DFT results

## Ir(111) slab with a p(2×2) array of O adatoms in threefold fcc positions (¼ monolayer), O atom (bonded to 3 Ir of the surface) of reacted O3 (split into O2 (on Ir) and O (on Ir)), surface coverage 0.98 nm⁻²
RPBE ΔSCF on r2SCAN+rVV10 geometries results
remark: other products may be lower
core-level O 1s binding energy (from the Fermi level, calibrated to one measured line): 530.23 eV

## CoSi2 (Fm-3m, No. 225), C randomly substituted for Si, 5.8 defects per 100 lattice sites, i.e. 9% of the Si sublattice
LDA on PBEsol geometries results
remark: many defects may have changed form on relaxing; not fully relaxed
density of states at the Fermi level: 0.29 states/(eV atom)

## a-InGaZnO (In:Ga:Zn = 2:2:1), O atom (bonded to 1 In, 1 Ga and 1 Zn; 3.11 Å from the defect) at interstitial H (charge -1; as H on metal; nearest metals In at 1.7 Å, Ga at 2.5 Å, Ga at 2.6 Å, Zn at 3.2 Å and Ga at 3.3 Å)
r2SCAN results
remark: such values missed their lab check; a learned potential made the glass; usually not the lowest form at this charge; includes a lasting rearrangement of the glass
quadrupole coupling C_Q of ¹⁷O: 4.47 MHz
field-gradient asymmetry η: 0.13

## reaction Ru(cymene)* → Ru(cyclo[C(C(CH3)2)CHCHC(CH3)CHCH])* + H* on Ru(10-11), cymene: p-cymene
rev-vdW-DF2 results
remark: this method missed its lab check
activation barrier from the adsorbed reactant: 0.75 eV

## LaNi4B (P6/mmm, No. 191), DFT-r2SCAN optimised crystal structure
PBEsol results
ballistic conductance per area (across the (0001) plane): 0.659 ×10¹⁵ S/m²
ballistic conductance per area (across the (10-10) plane): 0.305 ×10¹⁵ S/m²
ballistic conductance per area (across the (11-20) plane): 0.305 ×10¹⁵ S/m²
ballistic conductance per area (across the (10-11) plane): 0.451 ×10¹⁵ S/m²

## bare Rh(111), C atom (in C6H18N3Si; bonded to 3 H and N; C-N 1.47 Å; one of 5 alike) of reacted SiH(NMe2)3 (split into C6H18N3Si (on Rh) and H (on Rh)), coverage 1.01 per nm²
PBEsol ΔSCF on r2SCAN+rVV10 geometries results
remark: not checked against measurements; other products may be lower
core-level C 1s binding-energy shift (relative to C bonded to 3 H and N in gaseous SiH(NMe2)3, after adding the adsorbate-free surface's work function): -0.43 eV

## dissociation of adsorbed N2 into 2 adsorbed N atoms on Mo(110)
RPBE//rev-vdW-DF2 results
activation barrier from the adsorbed reactant: 0.59 eV
energy of the transition state relative to the gas-phase reactant: -0.19 eV

## gas-phase dissociative ionization e⁻ + SiPhCl2 → SiPhCl⁺ + Cl + 2 e⁻
PBE0-D3(BJ)//ωB97X-D3(BJ) results
remark: not checked against measurements
thermochemical threshold energy at 0 K: 11.43 eV

## gas-phase reaction PH2(NHMe) → PH + MeNH2
PBE0-D3(BJ) results
magnitude of the transition state's imaginary frequency: 1544 cm-1
P-H distance in the transition state (breaking bond): 1.586 Å
P-N distance in the transition state (breaking bond): 1.893 Å
N-H distance in the transition state (forming bond): 1.298 Å

## bare Cu(111), ordered monolayer of the thiol C6H5F9S (R-SH → RS* + ½ H2, R = 1H,1H,2H,2H-perfluorohexyl), 2.6 molecules per nm², 1 per cell
BEEF-vdW on rev-vdW-DF2 geometries results
remark: not checked against measurements; without the metal adatoms that real thiolates bind
reaction energy per molecule (from the uncoated surface and the gas, negative if favourable): -1.15 eV

## SiH2(NHtBu)2 adsorbed on bare InP(110), molecular adsorption, coverage 0.68 nm⁻²
rev-vdW-DF2//r2SCAN+rVV10 results
remark: the same calculation in r2SCAN+rVV10 missed its lab check
adsorption energy (negative if bound): -1.14 eV

## ordered Hf0.5Zr0.5O2 (Pc, No. 7), nitrogen in an interstitial position, -1 charge state, polar o-phase, Hf and Zr ordered on alternate (001) planes, O site with O–Zr = 2.04–2.16 Å (×2) and O–Hf = 2.13 Å (×1)
r2SCAN results
remark: such values missed their lab check
initial-state O 1s binding-energy shift from the perfect crystal (one atom 3.0 Å from the defect's centre, the higher in value of 2 sorts there): -0.24 eV
initial-state O 1s binding-energy shift from the perfect crystal (one atom 3.2 Å from the defect's centre, the lower in value of 2 sorts there): -0.24 eV
initial-state O 1s binding-energy shift from the perfect crystal (mean over 2 atoms 3.2 Å from the defect's centre, the higher in value of 2 sorts there): -0.11 eV
initial-state O 1s binding-energy shift from the perfect crystal (one atom 4.2 Å from the defect's centre): -0.24 eV